- hydroxylated (101) face of α-cristobalite SiO2 with 4.9 OH nm⁻² present as single silanols, band of the antisymmetric C-H stretch of CH2 bonded to C and N (one mode per cell) at the reacting site after the step O-H* + SiMe3(NEt2) → O-SiMe2(NEt2)* + CH4, in-plane cell area of 1.6 nm²: rev-vdW-DF2 (remark: such values missed their lab check in r2SCAN+rVV10; the product may have lower forms) harmonic frequency 2980 cm⁻¹